First-principles data

[LAK on r²SCAN geometries] amorphous InGaZnO4 of low density (5.53 g/cm³), Ga atom (bonded to 5 O; 3.77 Å from the defect) at interstitial H (charge -1; as H on metal; nearest metals In at 1.9 Å, In at 2.0 Å, Zn at 2.2 Å, Ga at 3.2 Å and Zn at 3.3 Å) (remark: such values missed their lab check; a learned potential made the glass; usually not the lowest form at this charge): quadrupole coupling C_Q of ⁷¹Ga = -21.7 MHz